First-principles data

P2 W1 (space group Cmc21), (001) biaxial strain, ε_∥ = +2%, ε_⊥ = 0
functional: r2SCAN
electronic density of states near the Fermi level (within about 0.2 eV): 0.183 states/eV per atom
strain-induced change in total energy: 17.32 meV atom⁻¹
average in-plane stress (tensile positive): 8.932 GPa

Cu5ZnAl2 (space group Cmmm), on the lattice of Ni5ZnAl2
functional: HSE06
electronic density of states near the Fermi level (within about 0.2 eV): 0.181 states/eV per atom

Ga1 Rh1 Sr1 (space group P4/nmm), ε_biax = -0.75% in the (001) plane
functional: LDA
electronic density of states near the Fermi level (within about 0.2 eV): 0.323 states/eV per atom
strain-induced change in total energy: 1.159 meV atom⁻¹
average in-plane stress (tensile positive): -0.970 GPa

MoPt2-type WPt2
functional: r2SCAN
electronic density of states near the Fermi level (within about 0.2 eV): 0.541 states/eV per atom
mean carrier speed at the Fermi energy: 5.724 10⁵ m/s

Ba2AuSb (space group Amm2)
functional: SCAN
electronic density of states near the Fermi level (within about 0.2 eV): 0.265 states/eV per atom
mean carrier speed at the Fermi energy: 2.274 10⁵ m/s

Ni2Si3 (space group P63/mmc)
functional: r2SCAN
electronic density of states near the Fermi level (within about 0.2 eV): 0.267 states/eV per atom

ScHfO2 (space group P63/mmc), on the lattice of ScHfN2
functional: PBEsol
electronic density of states near the Fermi level (within about 0.2 eV): 0.433 states/eV per atom

Co1 Pd5 (space group P-62m)
functional: PBEsol+SOC
electronic density of states near the Fermi level (within about 0.2 eV): 1.403 states/eV per atom
maximum site-projected spin moment: 2.164 Bohr magnetons
largest magnitude of the atomic orbital moment μ_L: 0.122 Bohr magnetons

Ga4 N1 P2 Sb1 (space group P3m1), under uniaxial strain of +2% in the [1-100] direction
functional: TM
electronic density of states near the Fermi level (within about 0.2 eV): 0.108 states/eV per atom

C1 Mg2 Sc6 (space group Fm-3m), with the lattice vectors of Mg2Sc6O
functional: MS1
electronic density of states near the Fermi level (within about 0.2 eV): 0.964 states/eV per atom

Ba1 Ga2 Mg4 Pb1 (space group P4/mmm)
functional: PBEsol
electronic density of states near the Fermi level (within about 0.2 eV): 0.351 states/eV per atom
G_VRH: 26.99 GPa
E_VRH: 66.13 GPa
elastic tensor component C11: 74.02 GPa
elastic tensor component C12: 21.09 GPa
elastic tensor component C13: 25.30 GPa

Fe1 La1 Mn1 Si2 (space group I-4m2)
functional: optB86b-vdW
electronic density of states near the Fermi level (within about 0.2 eV): 0.561 states/eV per atom
degree of spin polarisation around E_F: 13.49 %
maximum site-projected spin moment: 2.832 Bohr magnetons

Hf1 Zr2 (space group P-62m)
functional: LDA
electronic density of states near the Fermi level (within about 0.2 eV): 1.033 states/eV per atom

Ag4 Ru1 (space group R-3m)
functional: PBEsol+SOC
electronic density of states near the Fermi level (within about 0.2 eV): 0.700 states/eV per atom
maximum site-projected spin moment: 0.762 Bohr magnetons
largest magnitude of the atomic orbital moment μ_L: 0.003 Bohr magnetons

Al3 Ir1 Ti2 (space group R-3m)
functional: TM
electronic density of states near the Fermi level (within about 0.2 eV): 0.715 states/eV per atom

In1 O2 V1 (space group R-3m), sheared by +4.5% between the [0001] and [1-100] axes
functional: r2SCAN
electronic density of states near the Fermi level (within about 0.2 eV): 0.521 states/eV per atom
mean carrier speed at the Fermi energy: 1.953 10⁵ m/s
degree of spin polarisation around E_F: 78.14 %
maximum site-projected spin moment: 1.547 Bohr magnetons
strain-induced change in total energy: 2.708 meV atom⁻¹
shearing stress (τ): 1.452 GPa

ordered Zr0.5Ti0.5PdCuIn (space group P-4m2)
functional: HSE06
electronic density of states near the Fermi level (within about 0.2 eV): 0.322 states/eV per atom

CsHg2 (space group Imma)
functional: PBEsol
electronic density of states near the Fermi level (within about 0.2 eV): 0.658 states/eV per atom

Mg2 Pd2 Sn1 (space group Immm)
functional: HISS
electronic density of states near the Fermi level (within about 0.2 eV): 0.298 states/eV per atom

Ag3 La2 Pt4 Zn1 (space group C222), ε_biax = +1% in the (100) plane
functional: PBEsol
electronic density of states near the Fermi level (within about 0.2 eV): 0.369 states/eV per atom
strain-induced change in total energy: 2.307 meV atom⁻¹
average in-plane stress (tensile positive): 1.843 GPa

Hf1 Ni2 P2 (space group P-3m1), with the lattice vectors of TaNi2P2
functional: PBEsol
electronic density of states near the Fermi level (within about 0.2 eV): 0.700 states/eV per atom
Drude plasma energy ħω_p averaged over directions: 5.606 eV
ħω_p,ab: 5.457 eV
c-axis Drude plasma frequency: 5.891 eV
(ρλ)_avg over directions: 7.776 10⁻¹⁶ Ω m²
ρ_0λ within the basal plane: 8.063 10⁻¹⁶ Ω m²

Hf4Nb4ZnIn (space group Cmmm)
functional: HSE06
electronic density of states near the Fermi level (within about 0.2 eV): 0.802 states/eV per atom

Fe1 Ga1 (space group Pm-3m)
functional: MS-PBEl
electronic density of states near the Fermi level (within about 0.2 eV): 1.065 states/eV per atom
mean carrier speed at the Fermi energy: 3.493 10⁵ m/s
degree of spin polarisation around E_F: -66.86 %
maximum site-projected spin moment: 2.183 Bohr magnetons

Rh3 Ru1 (space group P-6m2)
functional: BEEF-vdW
electronic density of states near the Fermi level (within about 0.2 eV): 1.515 states/eV per atom
mean carrier speed at the Fermi energy: 3.674 10⁵ m/s

Ge1 Mo1 Si3 V1 (space group Cm)
functional: optB88-vdW
electronic density of states near the Fermi level (within about 0.2 eV): 0.367 states/eV per atom

Ag1 H2 Ti2 (space group I4/mmm)
functional: r2SCAN+rVV10
electronic density of states near the Fermi level (within about 0.2 eV): 0.661 states/eV per atom

La2RhAu (space group R3m)
functional: LAK
electronic density of states near the Fermi level (within about 0.2 eV): 0.538 states/eV per atom
mean carrier speed at the Fermi energy: 3.031 10⁵ m/s

In3Ga2N4As (space group R3m), +2.25% uniaxial strain along [0001], other dimensions held
functional: MS-B86bl
electronic density of states near the Fermi level (within about 0.2 eV): 0.037 states/eV per atom

Ge1 Ni3 Si2 (space group P4mm)
functional: MS2
electronic density of states near the Fermi level (within about 0.2 eV): 0.543 states/eV per atom

Li2 Mg1 Sn1 Te4 (space group P2/m)
functional: r2SCAN
electronic density of states near the Fermi level (within about 0.2 eV): 0.382 states/eV per atom

Al5 Pt1 Rh4 (space group P4/mmm)
functional: LDA
electronic density of states near the Fermi level (within about 0.2 eV): 0.295 states/eV per atom

CoAlSi (space group P21/m)
functional: HISS
electronic density of states near the Fermi level (within about 0.2 eV): 0.361 states/eV per atom